Computed values

Calculations on AgNbHf (001) in P4/nmm (9.6 Å film) with DFT (LDA) yield a DOS near EF (about ±0.2 eV) of 1.412 states/eV per atom.